Calculated properties

With HSE, we obtain for the Mg(Hf)-Sc(Hf) complex in monoclinic HfO2 (charge 0, spin 1/2, about C1 symmetry, nucleus: Sc with 7 O at 2.10 to 2.28 Å, part of the defect, 2.28 Å from the atom with the most spin) (remark: transition-metal guests' couplings missed their lab check) an a_iso(⁴⁵Sc) of -3.90 MHz and an anisotropic hyperfine constant b of ⁴⁵Sc (A∥ = a + 2b) of 0.93 MHz. Calculations on an H atom (neighbours In at 1.94 Å (which has 5 O), In at 1.99 Å (5 O); nearest O at 2.60 and 2.74 Å) at interstitial H (charge -1; as H on metal; nearest metals In at 1.9 Å, In at 2.0 Å, In at 2.9 Å, In at 3.1 Å and In at 3.3 Å) in non-crystalline In-Zn oxide of metal composition In:Zn = 5:1 with HSE06 on r2SCAN geometries (remark: such values missed their lab check, which had only other elements; a learned potential made the glass; usually not the lowest form at this charge; includes a lasting rearrangement of the glass) yield a ²H C_Q of 0.045 MHz and an EFG tensor asymmetry of 0.31. With a mean-field microkinetic model on r2SCAN+rVV10//rev-vdW-DF2 (worse than guessing on published processes), we obtain for thermally activated (plasma-free) ALD of Ti5Si3 on Ti5Si3(0001) exposing both Si and Ti, exposures in the order Ti(C6H6)2, Si2Cl6, H2 (doses: 10 Pa for 2 s then 100 Pa for 10 s then 100 Pa for 10 s, with 5 s purges) (remark: this model missed its lab check; growth from the precursor alone may be false; the model has no sink for the precursor's carbon, so any that stays limits growth; some by-products' volatility is assumed; saturation is unsure, as dense layers rebuild the surface; no growth of Ti5Si3; that may be false, as this functional puts deposition too far uphill; not yet steady; the lack of growth may be false, as a ligand can't leave in the model) a net per-cycle Si growth at 200 °C of 0.0072 atoms/nm² and a net per-cycle Ti growth at 200 °C of 0.00 atoms/nm². With transition-state theory on rev-vdW-DF2//r2SCAN+rVV10, we obtain for the reaction GaCl3(g) → GaCl2* + Cl* (dissociative adsorption; GaCl2 goes to the As atom and Cl to the Ga atom) at two bonded surface atoms (bare Ga and bare As) on (2×2) reconstruction of clean GaAs(111)A (1.66 nm² supercell) (remark: r2SCAN+rVV10 missed its lab check on barriers) a log10 of the rate constant in s⁻¹ from the adsorbed state at 400 °C of 11.5, a log10 of the rate constant in s⁻¹ from the adsorbed state at 550 °C of 11.7 and a log10 of the rate constant in s⁻¹ from the adsorbed state at 700 °C of 11.8. Calculations on the reaction O-H* + In(NMe2)3 → O-In(NMe2)2* + HNMe2 (first ligand exchange) on hydroxylated β-Ga2O3(010) surface (5.8 terminal OH nm⁻², 5.8 bridging OH nm⁻²) (1.37 nm² supercell) with HSE06-D3(BJ)//r2SCAN+rVV10 (remark: r2SCAN+rVV10 missed its lab check on barriers; a barrierless path may exist) yield an ETS − E(separated reactants) of -1.80 eV and a ΔE‡_rev (adsorbed products) of 0.02 eV. Calculations on an O atom (bonded to 3 In; 3.08 Å from the defect) at interstitial H (charge -1; as a hydroxyl; nearest metals Ga at 2.5 Å, In at 2.6 Å, In at 2.6 Å, Ga at 2.6 Å and In at 3.1 Å) in amorphous In-Ga-Zn oxide (In:Ga:Zn = 3:1:1) with r²SCAN (remark: not checked against measurements; a learned potential made the glass; metals trap two of the electrons, and in HSE06 such forms are almost never as stable as charge +1; without the cell's charged background, about 0.2 eV higher per unit of positive charge; with the core hole its sign may differ) yield an O 1s binding energy shift in the initial-state approximation, relative to the O mean in the pristine film of -0.15 eV and an initial-state ΔBE(O 1s) vs. the same atom without the defect of -0.01 eV. Calculations on a ferroelectric Pca2_1 HfO2(001) film sandwiched between Mo(110) electrodes under short-circuit conditions (8 cation planes thick, bcc Mo strained to fit the film, abrupt single-domain model, polarization counted from cubic fluorite, with 1 O removed for each outermost cation at its top interface) with RPBE on r2SCAN+rVV10 geometries (remark: not checked against measurements) yield a change in mean electron barrier of both interfaces on polarization reversal (Pup − P_down) of -0.79 eV. Calculations on the gas-phase dissociative electron attachment e⁻ + Hf(NMe2)3(NSi2H6) → Hf(NMe2)3 + NSi2H6⁻ with B2GP-PLYP-D3(BJ)//ωB97X-D3(BJ) (remark: not checked against measurements) yield a thermochemical threshold at 0 K of 2.40 eV.